When sodium substituting for silver (3-fold site) in Ag$_5$Pb$_2$O$_6$ (P$\bar{3}$1m) (1 in every 10 substituted) is calculated with PBEsol, the lattice constant a is 5.946 Å, the lattice constant c is 6.405 Å, the mean distance from the doped site to its 3 nearest neighbours is 2.272 Å and the change in volume per atom is 0.784 %.
We ran PBE on molybdenum substituting for zirconium in ZrFePdSi$_2$ (I$\bar{4}$m2) (1 in every 5 substituted) and found that its lattice constant a is 3.822 Å, its lattice constant c is 10.02 Å, its mean distance from the doped site to its 16 nearest neighbours is 3.035 Å and its change in volume per atom is -1.375 %.
When Cd$_5$ZnSSe$_5$ (Pm) is calculated with PBE, the lattice constant a is 7.448 Å, the lattice constant b is 4.281 Å, the lattice constant c is 10.55 Å and the β of the conventional cell is 90.02 °.
We ran PBEsol on rutile VO2 (P42/mnm) and found that its lattice constant a is 4.540 Å, its lattice constant c is 2.806 Å, its density is 4.763 g/cm³, its mean distance to the nearest neighbour is 1.907 Å and its shortest distance between two atoms is 1.907 Å. In the lab, it shows a = 4.55, c = 2.87 Å (rutile type) and a density of 4.65 g/cm³ (C4 (rutile type)).
When BiGaO$_3$ (R3c) is calculated with PBE, the lattice constant a is 5.598 Å, the lattice constant c is 13.98 Å, the density is 8.579 g/cm³, the mean distance to the nearest neighbour is 2.026 Å and the mean distance from Ga to its 6 nearest neighbours is 2.043 Å.
We ran PBEsol on Na6GeSe (P-6m2) and found that its lattice constant a is 5.153 Å and its lattice constant c is 9.181 Å.
When lanthanum substituting for barium in rocksalt barium oxide (1 in every 16 substituted) is calculated with PBE, the lattice constant a is 5.540 Å, the mean distance from the doped site to its 6 nearest neighbours is 2.528 Å and the change in volume per atom is -1.706 %.
When nitrogen substituting for oxygen (next to 1 Hf, 1 Ti and 1 V) in Hf$_2$TiVO$_8$ (Cm) (doped with 6.25% nitrogen) is calculated with PBEsol, the lattice constant a is 12.63 Å, the lattice constant b is 3.875 Å, the lattice constant c is 6.613 Å, the mean distance from the doped site to its 3 nearest neighbours is 1.937 Å and the change in volume per atom is 0.311 %.
We ran PBEsol on B substituting for C in zinc-blende SnC (F-43m) (6.25% B) and found that its lattice constant a is 5.047 Å, its mean distance from the doped site to its 4 nearest neighbours is 2.204 Å and its change in volume per atom is 0.850 %.
We ran PBE+D3(BJ) on In$_3$GaSe$_4$ (P3m1) and found that its lattice constant a is 3.961 Å and its lattice constant c is 16.71 Å.
We ran PBE on bromine substituting for selenium in Cd$_2$SSe (R$\bar{3}$m) (doped with 14.3% bromine) and found that its lattice constant a is 3.976 Å, its lattice constant c is 19.53 Å, its mean distance from the doped site to its 6 nearest neighbours is 2.991 Å and its change in volume per atom is 1.041 %.
We ran PBE on CdHg3Se2Te2 (Cmm2) and found that its lattice constant a is 9.121 Å, its lattice constant b is 9.126 Å and its lattice constant c is 6.458 Å.
When Ga$_3$AlN$_2$P$_2$ (Cm) is calculated with r2SCAN, the lattice constant a is 11.60 Å, the lattice constant b is 3.517 Å and the lattice constant c is 6.102 Å.
We ran PBE on CoNi$_3$Si$_4$ (R3) and found that its lattice constant a is 6.356 Å and its lattice constant c is 7.740 Å.
When the point defect As_Te (next to 2 Be and 2 Hg) in Zn2HgBeTe4 (No. 25) (1 in 16) is calculated with PBEsol, the lattice constant a is 4.230 Å, the lattice constant b is 4.221 Å, the lattice constant c is 12.28 Å, the mean distance from the doped site to its 4 nearest neighbours is 2.414 Å and the change in volume per atom is -1.793 %.
When germanium substituting for gallium in Al$_3$GaO$_6$ (Cm) (1 in every 4 substituted) is calculated with PBE, the lattice constant a is 12.16 Å, the lattice constant b is 2.993 Å, the lattice constant c is 5.737 Å, the mean distance from the doped site to its 6 nearest neighbours is 2.098 Å and the change in volume per atom is 1.268 %.
We ran PBEsol on nitrogen substituting for oxygen (site 4 of 4) in BaSrTi$_2$O$_6$ (BST50) (Amm2) (doped with 16.7% nitrogen) and found that its lattice constant a is 3.942 Å, its lattice constant b is 7.970 Å, its lattice constant c is 7.970 Å, its mean distance from the doped site to its 2 nearest neighbours is 1.983 Å and its change in volume per atom is 1.652 %.
We ran PBEsol on cadmium substituting for mercury in HgZn$_4$Te$_5$ (I$\bar{4}$) (1 in every 4 substituted) and found that its lattice constant a is 9.720 Å, its lattice constant c is 6.161 Å, its mean distance from the doped site to its 4 nearest neighbours is 2.797 Å and its change in volume per atom is -0.031 %.
When Mg5ZnO6 (Cm) is calculated with PBEsol, the lattice constant a is 10.38 Å, the lattice constant b is 3.488 Å and the lattice constant c is 7.363 Å.
We ran rVV10 on FeI2 (P-3m1) and found that its lattice constant a is 4.039 Å and its lattice constant c is 6.693 Å. In the lab, FeI2 (P-3m1) shows a = 4.04, c = 6.74 Å (CdI2 type).
We ran rev-vdW-DF2 on I substituting for Te (site 1 of 8) in Ti2WMoTe8 (P3m1) (1 in 24) and found that its lattice constant a is 3.618 Å, its mean distance from the doped site to its 3 nearest neighbours is 2.819 Å and its change in volume per atom is 0.560 %.
When TiPtSi$_2$ (Pm) is calculated with PBEsol, the lattice constant a is 5.590 Å, the lattice constant b is 3.374 Å and the lattice constant c is 12.86 Å.
We ran PBEsol on zinc substituting for gallium (site 1 of 2) in In$_2$GaN$_3$ (P3m1) (1 in every 6 substituted) and found that its lattice constant a is 3.415 Å, its lattice constant c is 16.64 Å, its mean distance from the doped site to its 4 nearest neighbours is 2.096 Å and its change in volume per atom is -0.085 %.
When GaSb (gallium antimonide) is calculated with PBE, the lattice constant a is 6.220 Å. In the lab, it shows a = 6.095 Å (zincblende, 77 K).
We ran rev-vdW-DF2 on arsenic substituting for selenium (site 4 of 5) in NbMo$_3$Se$_5$Te$_3$ (P3m1) (doped with 20% arsenic) and found that its lattice constant a is 3.430 Å, its lattice constant c is 26.28 Å, its mean distance from the doped site to its 3 nearest neighbours is 2.553 Å and its change in volume per atom is -1.064 %.
We ran PBE on La$_2$AuZn (P4/mmm) and found that its lattice constant a is 3.794 Å, its lattice constant c is 7.471 Å, its density is 8.340 g/cm³, its mean distance to the nearest neighbour is 3.268 Å and its shortest distance between two atoms is 3.268 Å.
We ran PBEsol on In$_4$GaAs$_5$ (R3m) and found that its lattice constant a is 4.249 Å and its lattice constant c is 52.08 Å.
We ran PBEsol on titanium substituting for zirconium in C15b ZrCu$_5$ (1 in every 4 substituted) and found that its lattice constant a is 6.765 Å, its mean distance from the doped site to its 16 nearest neighbours is 2.807 Å and its change in volume per atom is -1.340 %.
We ran PBEsol on GeSi$_5$ (Pmma) and found that its lattice constant a is 3.872 Å, its lattice constant b is 3.880 Å and its lattice constant c is 16.42 Å.
We ran PBEsol on phosphorus substituting for sulfur in PbSnSSe (Pmm2) (doped with 25% phosphorus) and found that its lattice constant a is 4.139 Å, its lattice constant b is 5.881 Å, its lattice constant c is 4.279 Å, its mean distance from the doped site to its 6 nearest neighbours is 2.909 Å and its change in volume per atom is -1.880 %.
We ran PBE on gallium substituting for zinc (site 1 of 3) in MgZnO$_2$ (Pm) (1 in every 6 substituted) and found that its lattice constant a is 5.285 Å, its lattice constant b is 3.061 Å, its lattice constant c is 7.486 Å, its mean distance from the doped site to its 6 nearest neighbours is 2.111 Å and its change in volume per atom is 2.034 %.
When gallium substituting for silicon in Ge$_3$Si (P$\bar{6}$m2) (1 in every 8 substituted) is calculated with r2SCAN, the lattice constant a is 3.958 Å, the lattice constant c is 13.03 Å, the mean distance from the doped site to its 4 nearest neighbours is 2.420 Å and the change in volume per atom is 0.429 %.